Calculated properties

Calculations on a complex of a C-on-O substitution and a Mg-on-Hf substitution (C_O–Mg_Hf) in baddeleyite-type HfO₂ (charge -1, spin 1/2, on the O site with 3 Hf at a mean 2.08 Å, about C1 symmetry, nucleus: Hf with 6 O at 1.98 to 2.32 Å and 1 C at 2.47 Å, 2.47 Å from the atom with the most spin) with r²SCAN on HSE06 geometries (remark: this charge is never the stable one) yield a net spin on the atom (in its Voronoi cell) of 0.056 electrons. Calculations on B on Si's site next to Cl on C's site in 4H-SiC (P63mc) (4H polytype, charge +1, spin 1/2, on the hexagonal site of C and the quasi-cubic site of Si, about C1 symmetry, nucleus: Si with 4 C at 1.87 to 1.90 Å, 3.14 Å from the atom with the most spin) with r²SCAN on HSE06 geometries yield a net spin on the atom (in its Voronoi cell) of 0.013 electrons. With r²SCAN on HSE06 geometries, we obtain for a complex of a substitutional S atom and a substitutional Sb atom (S_Si–Sb_Si) in diamond cubic Si (charge 0, spin 1/2, about C3v symmetry, nucleus: Si with 4 Si at 2.34 to 2.36 Å, 5.83 Å from the atom with the most spin, mean of 3 alike) (remark: the cell is far too small for this state) a net spin on the atom (in its Voronoi cell) of 0.005 electrons.